Simulation summary

When the (010) surface of CaAs2 [Pnma] (9.4 Å film) is calculated with DFT-LDA, the IP is 4.16 eV.
When a 2D slab of PtHf2Se3Te3 [Cm] (1 monolayer) is calculated with HSE12s (remark: doubtful: this k-mesh is coarse for a metal), the IP is 5.19 eV.
We ran r²SCAN+D3(BJ) on a 2D slab of ordered W0.5Mo0.5STe [P2/m] (2L) and found that its IP is 5.92 eV.
When the (11-20) surface of BaGaGeH [P3m1] (8.6 Å film) is calculated with r²SCAN+D3(BJ), the IP is 3.65 eV.